DFT results

| crystal | symmetry | system | theory | remark | result |
|---|---|---|---|---|---|
| BaCaP2Zn | Cmc2_1 | - | DFT (PBEsol) | doubtful | ε∞ (isotropic average) 10.53; orientation-averaged phonon thermal conductivity at room temperature 2.889 W/(m·K); isotropic average of the lattice thermal conductivity tensor at room temperature in the absence of isotopic disorder 2.912 W/(m·K); directionally averaged long-wavelength refractive index 3.245 |
| CoGaRuTi | F-43m | at 4 GPa | SevenNet-0 (machine-learned potential) | without LO-TO splitting | highest phonon wavenumber at q = 0 (without LO–TO splitting) 196 cm⁻¹ |
| Mg5Pd | P-62m | - | HSE03 | - | calculated E_gap 0.00 eV |
| Y2GaAg | Fm-3m | - | PET-OMAD-S (machine-learned potential) | - | ΔEf -0.49 eV per atom |
| Nb3N | P-6m2 | on the lattice of Re3N | HSE06 hybrid DFT | - | lowest optical-branch frequency at the BZ center (negative for an imaginary mode) -166.0 cm⁻¹ |
| antiperovskite Mn4N | Pm-3m | +1.5% uniaxial strain along [001], other dimensions held | PBEsol+DMFT | - | max. long-lived d moment (PM state) 3.877 μB; max. instantaneous d moment 3.965 μB |
| La2NiZnC | P4/mmm | - | r2SCAN meta-GGA | - | mean atomic volume 21.1 Å^3/atom |
| HgSe2Sn | P6_3mc | - | r2SCAN+rVV10 | - | calculated Eg^dir 0.433 eV |
| PdSTaTe3 | P3m1 | - | PBEsol+DMFT | - | max. long-lived d moment (PM state) 0.041 μB; max. instantaneous d moment 0.920 μB; quasi-particle mass in units of the bare band mass 1.016 |
| BeGe2MgP4 | I-4 | -2% biaxial strain in the (110) plane | PET-OMAD-S (machine-learned potential) | - | mean atomic volume 19.1 Å^3/atom |
| AlCuSeTe | I2_12_12_1 | - | evGW0@r2SCAN | - | calculated E_gap 1.73 eV |
| GeLiZn | F-43m | - | DFT (PBEsol) | - | ΔEf 0.09 eV per atom |
| Na3TaSe4 | I-42m | - | DFT (PBEsol) | - | lowest optical-branch frequency at the BZ center (negative for an imaginary mode) 26.49 cm⁻¹; ε∞ (isotropic average) 3.877; directionally averaged long-wavelength refractive index 1.969; double refraction (ne − no) -0.018 |
| SnZr5 | Cmmm | - | DFT (PBEsol) | - | ΔEf -0.28 eV per atom |
| AlW | Pm-3m | - | RPA@r2SCAN | doubtful: it includes the strain energy of another functional's geometry | ΔEf 0.36 eV per atom |
| Cs2Nb2TeSSe4 | P1 | - | rev-vdW-DF2 | - | ΔEf -0.92 eV per atom |
| Co2In3 | P-3m1 | - | HSE06 hybrid DFT | doubtful; without LO-TO splitting | highest phonon wavenumber at q = 0 (without LO–TO splitting) 187 cm⁻¹ |
| AsCu5 | Cmmm | on the lattice of Fe5As | DFT (PBEsol) | - | average nearest-neighbor distance 2.407 angstrom; mean distance between the Cu site and its first-shell neighbors 2.579 angstrom |
| ISbTe | P3m1 | - | AFQMC | - | cohesive energy 2.450 eV per atom |
| ZrAuGe2 | P4/mmm | - | DFT (PBEsol) | - | mean magnitude of the group velocity on the Fermi surface 6.205 10⁵ m/s; C11 144.0 GPa; C12 149.2 GPa; C13 100.2 GPa; C33 181.5 GPa; C44 44.99 GPa |
| CaPbS2 | R-3m | - | DFT (PBEsol) | - | static dielectric constant ε0 26.6 |
| Ba2Ag5BiSe6 | C2/m | - | DFT (PBEsol) | - | conduction-band effective mass 0.44 m0 |
| Ca6MgCd3In2 | I4mm | - | HSE06 hybrid DFT | - | electronic DOS in a window of about ±0.4 eV centered on the Fermi energy 0.482 states/eV per atom |
| CuPtSnZr | F-43m | - | MACE-MPA-0 (machine-learned potential) | - | K0 146 GPa |
| AlGa3Se6 | P1 | on the lattice of AlGa3S6 | HSE06 hybrid DFT | - | calculated Eg^dir 2.098 eV |
| B4HfTa | P6/mmm | on the lattice of HfZrB4 | r2SCAN meta-GGA | - | (ρλ)_c 9.856 10⁻¹⁶ Ω m² |
| As5Ti4 | I4/m | - | DFT (PBEsol) | - | mean atomic volume 17.8 Å^3/atom |
| Mo4NbW | P-3m1 | - | DFT-LDA | - | mean atomic volume 15.5 Å^3/atom |
| AsMgPSn | Cc | - | LAK | - | mean atomic volume 27.0 Å^3/atom |
| Cu2HgSiS4 | I-42m | - | DFT (PBEsol) | - | C33 105.4 GPa; C44 39.68 GPa; Poisson's ratio (Hill) 0.340; vL (polycrystal) 4.845 km/s; transverse sound velocity vt of the polycrystalline aggregate 2.384 km/s; Debye temperature from elastic constants 299.9 K |
| Pt3CuAl2 | P3m1 | +3.6% biaxial strain in the (0001) plane, other dimensions held | DFT (PBEsol) | without LO-TO splitting | highest phonon wavenumber at q = 0 (without LO–TO splitting) 350 cm⁻¹ |
| AgBiSe3Sr | Cmcm | - | HSE06 hybrid DFT | - | ΔEf -0.93 eV per atom |